Simulation summary

Task: estimate the r2SCAN ΔSCF on r2SCAN+rVV10 geometries result for an O atom (in OS; bonded to S, and to Al and Ru of the surface) of reacted SOCl2 (split into OS (on Al and Ru) and 2 × Cl (on Al and Ru)) on bare RuAl(110) (coverage 1.00 per nm²) (remark: not checked against measurements; other products may be lower).
Answer: ΔE_B(O 1s) relative to S-bonded O in SOCl2 gas with the surface's pre-adsorption work function added -4.22 eV, O 1s XPS shift due to initial-state effects, relative to S-bound O in SOCl2 vapor, after adding the work function of the surface without adsorbate -0.48 eV and electronic relaxation part of the work-function-corrected oxygen 1s XPS shift vs. O attached to S in SOCl2 vapour (Φ of the adsorbate-free surface added) -3.74 eV

Task: estimate the r2SCAN ΔSCF result for an In atom (with a share of the trapped electrons; neighbours O at 2.13, 2.14, 2.18 and 2.49 Å; nearest metal In at 2.82 Å; 5.17 Å from the defect) at interstitial H (charge -1; as a hydroxyl; nearest metals In at 2.4 Å, Zn at 2.5 Å, In at 2.5 Å, In at 2.8 Å and In at 2.9 Å) in amorphous phase of In-Ga-Zn-O with 4:1:1 cation stoichiometry (remark: not checked against measurements; a learned potential made the glass; metals trap two of the electrons, and in HSE06 such forms are almost never as stable as charge +1; includes a lasting rearrangement of the glass; without the cell's charged background, about 0.2 eV higher per unit of positive charge).
Answer: In 3d core-level binding energy shift relative to the In average in the defect-free film -0.35 eV

Q: What does ωB97M-V//ωB97X-D3(BJ) give for the gas-phase dissociation InMe(OiPr)⁻ → In(OiPr)⁻ + CH3 (remark: not checked against measurements)?
A: The energy change on dissociation at 0 K is 2.28 eV.

Task: estimate the B2GP-PLYP-D3(BJ)//ωB97X-D3(BJ) result for gaseous SeOF2 (name: difluorooxoselenium) (remark: not checked against measurements).
Answer: vertical ionisation energy (VIE) 12.44 eV, adiabatic ionisation energy 11.97 eV, vertical first electron affinity -0.03 eV and vertical detachment energy of the anion 3.58 eV

Task: estimate the optB88-vdW//rev-vdW-DF2 result for the reaction SiH2CH3* → SiHCH3* + H* on Si-terminated Mo5Si3(110) (remark: not checked against measurements).
Answer: ΔE_r (each adsorbed species calculated separately) 0.02 eV

Task: estimate the r2SCAN+rVV10 result for a full inhibitor layer of pyrrole (bound by pyrrole → C4H4N* + ½ H2) on Cu(111) (clean surface) (1.48 nm² surface unit cell, packing density 4.0 molecules/nm²) (remark: the full layer is unfavourable at 200 °C and 100 Pa).
Answer: mean carbon-copper bond length to the surface 2.24 Å, mean nitrogen-copper bond length to the surface 2.02 Å, mean Bader charge of the largest adsorbed fragment of a molecule -0.50 e and μ_cell(inhibited) − μ_cell(uninhibited), positive for the positive end outward 0.38 e Å

Task: estimate the ωB97M-V//PBE0-D3(BJ) result for gaseous Ni(acac)2 (acac: acetylacetonato) (remark: spin-contaminated; a ground state's spin is unsure).
Answer: ground-state spin multiplicity 1

Task: estimate the PBE0-D3(BJ)//ωB97X-D3(BJ) result for gaseous Mn(CO) (name: carbonylmanganese) (remark: not checked against measurements).
Answer: vertical ionisation energy (VIE) 7.10 eV, adiabatic electron affinity (EA_a) 0.56 eV and vertical detachment energy of the anion 0.84 eV

Q: What does r2SCAN+rVV10 give for pseudomorphic Zn/Pd(110) (1-monolayer film) (remark: the program warned about an electronic state; the slab's magnetism may be an artefact)?
A: The workfunction is 4.31 eV, the shortest interfacial bond length to substrate Pd is 2.51 Å, the Bader partial charge per atom in the first layer is 0.39 e and the magnitude of the Hirshfeld spin moment per top-layer atom is 0.01 μ_B.

Q: What does B2GP-PLYP-D3(BJ)//ωB97X-D3(BJ) give for gaseous Rh(C2H4)(CO)⁺ (singlet, cation of: carbonyl(ethylene)rhodium) (remark: a ground state's spin is unsure)?
A: The S–T gap E_triplet − E_singlet (without ZPVE) is 0.34 eV.

Q: What does transition-state theory on rev-vdW-DF2//r2SCAN+rVV10 give for acetylacetone (enol) adsorbed on OH-terminated amorphous Ta2O5 (4.7 OH nm⁻²) (1.27 nm² surface unit cell) (remark: not checked against measurements; one patch of a glass that a learned potential made; the slab has a lower form)?
A: The molecular desorption activation energy from the local Arrhenius slope at 250 °C is 1.07 eV, the 150 °C rate constant for desorption as the intact molecule, as log10(k/s⁻¹) is 6.2, the 250 °C rate constant for desorption as the intact molecule, as log10(k/s⁻¹) is 8.7, the 350 °C rate constant for desorption as the intact molecule, as log10(k/s⁻¹) is 10.3 and the 450 °C rate constant for desorption as the intact molecule, as log10(k/s⁻¹) is 11.5.

Task: estimate the r2SCAN-D4//ωB97X-D3(BJ) result for the gas-phase dissociation RuMeF → RuF + CH3 (remark: not checked against measurements).
Answer: bond dissociation energy (BDE) at 0 K 2.55 eV

Q: What does ωB97M-V//ωB97X-D3(BJ) give for the gas-phase dissociation SiEt4⁺ → SiEt3 + C2H5⁺ (remark: not checked against measurements)?
A: The energy change on dissociation at 0 K is 3.20 eV.

Task: estimate the rev-vdW-DF2 result for CF adsorbed on the clean Si-Co-Si-terminated CoSi2(111) surface (intact molecule, surface coverage 0.91 nm^-2) (remark: not checked against measurements; at best metastable, as a reacted form is lower in r2SCAN+rVV10; a bond of the surface opens).
Answer: E_ads (negative for stable adsorption) -4.18 eV

Task: estimate the RPA+rSE@PBEsol//r2SCAN+rVV10 result for adsorbed MoO2Cl2 on a bare monoclinic HfO2 (-111) surface (intact molecule, surface coverage 0.76 nm^-2) (remark: not checked against measurements).
Answer: E_ads (negative for stable adsorption) -3.25 eV

Task: estimate the r2SCAN ΔSCF on r2SCAN+rVV10 geometries result for a surface Al atom (bonded to 5 O; 1.4 Å below the adsorbate-free surface's top heavy atom) beside the adsorbed product of the step O-MoCl4* + H2O → O-MoCl3(OH)* + HCl (earlier: MoCl5 binds at O-H and loses Cl as HCl) on hydroxylated α-Al2O3(0001) slab carrying 15.3 bridging OH groups per square nanometer of surface (surface concentration Γ = 0.73 nm⁻²) (remark: its lab check passed, but had no case like this; its calibration, in a metal, may not carry over; the product may have lower forms).
Answer: E_B(Al 2p3/2) (adsorbate-free surface E_vac = 0, calibrated to one experimental line) 77.89 eV